Computed values

Calculations on hexagonal Lu2F3Cl3 (P-6m2) with PBEsol yield a volume of 15.7 Å^3/atom.
Calculations on Y3ScCu4 (Im-3m) (+1% biaxial strain in the (111) plane) with SevenNet-0 (machine-learned potential) yield a volume of 20.3 Å^3/atom.
With PBE, we obtain for Zr2Ti2Si3Ge (Pm) (+1.2% biaxial strain in the (100) plane) a volume of 17.0 Å^3/atom.
With PET-OMat-S (machine-learned potential), we obtain for monoclinic HfTiMo2Si4 (Pm) a volume of 15.1 Å^3/atom.
Calculations on orthorhombic Be3SbBi (Pmm2) with PBE yield a volume of 19.9 Å^3/atom.
With PET-OMAD-S (machine-learned potential), we obtain for rhombohedral Cs6OBr4 (R-3c) (under biaxial strain of -1.6% in the (0001) plane) a volume of 40.3 Å^3/atom.
Calculations on monoclinic Pt3PdGeSi3 (Pm) (-2.4% uniaxial strain parallel to [010]) with PET-OMat-S (machine-learned potential) yield a volume of 15.6 Å^3/atom.
Calculations on rhombohedral Hf5Al2C3 (R-3m) with PET-OMAD-S (machine-learned potential) yield a volume of 15.5 Å^3/atom.
With r2SCAN+D3(BJ), we obtain for ScNbS4 (I-4) a volume of 27.0 Å^3/atom.
Calculations on rhombohedral Y2ScAlN4 (R-3m) with LDA yield a volume of 11.7 Å^3/atom.
Calculations on rhombohedral Y3Sc3InN7 (R3m) with PBE yield a volume of 13.1 Å^3/atom.
Calculations on rhombohedral Cd2SeTe (R-3m) with PBE yield a volume of 26.4 Å^3/atom.